Computed values

Q: What does PBEsol give for MnRhS4(010) (P21/c) (t_film = 8.2 Å) (remark: doubtful)?
A: The surface energy per unit area is 1.26 J/m².

Q: What does MACE-MPA-0 (machine-learned potential) give for the (11-20) surface of gallium oxide (Ga2O3) (R-3) (t_film = 7.6 Å)?
A: The surface energy per unit area is 0.96 J/m².

Task: estimate the LDA result for the (100) surface of iron diarsenide (FeAs2) (Pnnm) (t_film = 13.1 Å) (remark: doubtful: it includes the strain energy of another functional's geometry).
Answer: surface energy per unit area 2.47 J/m²

Q: What does SevenNet-0+D3(BJ) (machine-learned potential) give for the (11-20) surface of CdZnSeTe (R3m) (8.8 Å film)?
A: The surface energy per unit area is 0.42 J/m².

Task: estimate the PET-OMAD-S (machine-learned potential) result for ordered In0.75Ga0.25As(010) (Cm) (t_film = 4.2 Å).
Answer: surface energy per unit area 0.47 J/m²

Task: estimate the PET-OMat-S (machine-learned potential) result for Co3La2(110) (Cmce) (t_film = 6.4 Å).
Answer: surface energy per unit area 0.94 J/m²

Task: estimate the PET-OMAD-S (machine-learned potential) result for the (010) surface of dicopper tin trisulfide (Cu2SnS3) (Cc) (t_film = 5.7 Å).
Answer: surface energy per unit area 0.45 J/m²

Q: What does LDA give for hcp lead(0001) (t_film = 11.7 Å)?
A: The surface energy per unit area is 0.39 J/m².
In the lab, Pb (Fm-3m) shows a mean surface energy of 0.56 J/m² (generally measured just below melting point).

Q: What does RPBE give for the (0001) surface of silver arsenide (Ag3As) (P63/mmc) (t_film = 9.6 Å) (remark: doubtful: it includes the strain energy of another functional's geometry)?
A: The surface energy per unit area is 0.42 J/m².

Task: estimate the PET-OMat-S (machine-learned potential) result for dhcp cobalt(0001) (t_film = 6.0 Å).
Answer: surface energy per unit area 2.11 J/m²
Measurements on Co (phase not stated) find a mean surface energy of 2.282 J/m² (high temperature, printed temperature unit doubtful).

Q: What does SevenNet-0 (machine-learned potential) give for Zn2CdS2Se(100) (Imm2) (t_film = 8.0 Å)?
A: The surface energy per unit area is 0.34 J/m².

Task: estimate the PET-OMat-S (machine-learned potential) result for the (111) surface of titanium (Ti) (Fm-3m) (t_film = 9.5 Å).
Answer: surface energy per unit area 1.57 J/m²
Experimentally, Ti (phase not stated) has a mean surface energy of 1.69 J/m² (at the melting point).

Q: What does PBEsol give for the (001) surface of K3SbS4 (I-43m) (11.5 Å film)?
A: The surface energy per unit area is 0.25 J/m².

Q: What does PBEsol give for MnP-type platinum silicide(100) (t_film = 8.4 Å)?
A: The surface energy per unit area is 1.76 J/m².

Q: What does PET-OMat-S (machine-learned potential) give for Al6NiCoRu(11-20) (P3m1) (t_film = 8.1 Å)?
A: The surface energy per unit area is 1.40 J/m².

Q: What does PBE give for the (010) surface of ScIn2AlN4 (Cm) (5.1 Å film) (remark: doubtful: it includes the strain energy of another functional's geometry)?
A: The surface energy per unit area is 1.47 J/m².